DFT results

Calculations on Rh₃FeZr₈ (C222, No. 21) with r2SCAN meta-GGA yield a calculated band gap of 0.00 eV.

With r2SCAN meta-GGA, we obtain for WTiB₄ (Immm, No. 71) a colour CIELAB (L*) of 86, a colour CIELAB (a*) of -1, a colour CIELAB (b*) of 7 and a colour CIELAB (C*) of 7.

Calculations on Ba2BiTeO6 (Fm-3m) with r2SCAN meta-GGA yield a field gradient Vzz (Ba) of 0.00 ×10²¹ V/m², a field gradient Vzz (Bi) of 0.00 ×10²¹ V/m², a field gradient Vzz (Te) of 0.00 ×10²¹ V/m², a field gradient Vzz (O) of 10.0 ×10²¹ V/m², a field gradient's asymmetry (O) of 0.00 and a quadrupole coupling size (O) of 6.22 MHz.

Calculations on Hg₂TeO₅ (Pna2₁, No. 33) with r2SCAN meta-GGA yield a nearest neighbours (Te–O) of 1.89 Å and a nearest neighbours (Hg–O) of 2.05 Å.

With r2SCAN meta-GGA, we obtain for SnGa₂Y₅ (I4/mcm, No. 140) a formation energy of -0.70 eV/atom.

Measurements on NbLiO3 (R3c) find a shear modulus of 68 GPa, a Young's modulus of 170 GPa, a Poisson's ratio of 0.25, a density of 4.65 g/cm³ (congruent composition) and a bulk modulus of 112 GPa. Calculations on NbLiO₃ (C2/c, No. 15) with r2SCAN meta-GGA yield a shear modulus of 20.7 GPa, a Young's modulus of 57.1 GPa, a Poisson ratio of 0.38, a density of 4.09 g/cm³, a hydrostatic bulk modulus of 69.6 GPa and a universal anisotropy index of 40.

With HSE06 hybrid DFT, we obtain for C₈H₂₀Br₂CoO₆ (P-1, No. 2) a calculated least direct gap of 4.62 eV.

Calculations on Ba₈As₅ (C2/m, No. 12) with r2SCAN+rVV10 yield a mean Bader basin volume (Ba) of 40.4 Å³ and a mean Bader basin volume (As) of 56.1 Å³.

With r2SCAN+rVV10, we obtain for LaBaLiSe₃ (Cmcm, No. 63) a mean Bader basin volume (Li) of 3.6 Å³, a mean Bader basin volume (Ba) of 28.2 Å³, a mean Bader basin volume (La) of 21.8 Å³ and a mean Bader basin volume (Se) of 39.1 Å³.

With r2SCAN meta-GGA, we obtain for Ac₃YK₄O₈ (R-3m, No. 166) an electron density of states mass of 0.44 m_e, an effective density of conduction states at 300 K of 7.3e+18 per cm³, a distance to the next conduction band of 0.22 eV, a hole mass of 1.7 m_e, a hole density of states mass of 3.1 m_e and an effective density of valence states at 300 K of 1.4e+20 per cm³.

With r2SCAN+rVV10, we obtain for CdCeBa₂S₅ (Cmc2₁, No. 36) a mean Bader charge (Ba) of 1.49 e, a mean Bader charge (Ce) of 1.95 e, a mean Bader charge (Cd) of 0.86 e and a mean Bader charge (S) of -1.16 e.

Calculations on CdP₄ (P2₁/c, No. 14) with r2SCAN + SOC yield a valence spin splitting of 0.00 meV, a valence spin splitting coefficient α of 0.00 eV Å, a conduction spin splitting of 0.00 meV and a conduction spin splitting coefficient α of 0.00 eV Å.